Calculated properties

[transition-state theory on r2SCAN+rVV10] (101) surface of α-cristobalite SiO2 at a coverage of 4.9 OCH3 nm⁻², reaction aniline → C6H6N(CH3)* + H* (in which the surface's O-C bond parts, with what it took from the surface in brackets), 1.63 nm² cell, gas at 10 Pa (remark: this method missed its lab check on sticking probabilities; with estimated vibrations): log10 of the frequency factor for reaction of the adsorbed molecule in s⁻¹ at 250 °C = 10.5, decadic logarithm of the rate coefficient in s⁻¹ for reaction out of the adsorbed state at 250 °C = -15.8
[transition-state theory on r2SCAN+rVV10] bare Ru(0001) slab, reaction HfCp(NMe2)3 → Hf(C5H5)(NMe2)2* + NMe2* (HfCp(NMe2)3 = (cyclopentadienyl)tris(dimethylamido)hafnium) at a full inhibitor layer of 3-hexyne (bound by hexyne → C6H9* + ½ H2; 3.2 per nm²), less one molecule per cell,, 1.57 nm² cell, gas at 10 Pa (remark: not checked against measurements; with estimated vibrations): log10 of the frequency factor for reaction of the adsorbed molecule in s⁻¹ at 250 °C = 8.4, decadic logarithm of the rate coefficient in s⁻¹ for reaction out of the adsorbed state at 250 °C = -15.0